Compound	Space group	Theory	Remark	Directional harmonic mean hole mass ⟨1/m<sub>h</sub>*⟩⁻¹ [m₀]
ordered PbS<sub>0.8</sub>Se<sub>0.2</sub>	C2/m, monoclinic	RPBE	doubtful	0.152